Formula & Space group & Case & measured & Theory & Calculated bandgap [eV] \\
\hline
Ga3P2As & Imm2 & - & - & DFT-PBEsol & 1.03 \\
Bi$_2$GaAlO$_6$ & P$\bar{6}$m2, no. 187 & - & - & PBE0@PBE & 3.17 \\
SrPb$_2$Zr$_3$O$_9$ & Amm2, no. 38 & - & - & DFT-PBE & 3.12 \\
ordered As$_2$S$_{1.5}$Se$_{1.5}$ & - & ultrathin sheet & - & HSE06@PBE & 1.50 \\
BaHfZn$_2$ & P4/mmm, no. 123 & -2% uniaxial strain along [110] & - & DFT-PBE & 0.00 \\
InAlN2 & P-6m2 & - & Al0.5In0.5N (alloy, wurtzite, P63mc): optical gap 2.56 eV (film, sputtered on sapphire, degenerate n-type 10^20-10^21 cm-3, Burstein-Moss shifted) & HSE06@PBE & 1.76 \\
Bi$_3$InS$_3$Se$_3$ & R3m, no. 160 & +2% biaxial strain in the (001) plane, other dimensions held & - & PBE0 & 1.55 \\
Cd3SSeTe & Imm2 & +2% biaxial strain in the (001) plane, other dimensions held & - & HSE06@PBE & 1.09 \\
InGa$_2$N$_3$ & P6$_3$mc, no. 186 & - & - & GLLB-SC & 1.21 \\
ordered Sc$_{0.5}$Al$_{0.5}$N & P3m1, no. 156 & on the lattice of ScGaN2 & - & DFT-HSE06 & 4.28 \\
HfZr$_2$O$_6$ & P$\bar{3}$m1, no. 164 & - & - & DFT-HSE06 & 5.12 \\
LiAgSiSe$_3$ & Cc, no. 9 & at 6 GPa & - & HSE06+D3(BJ) & 1.17 \\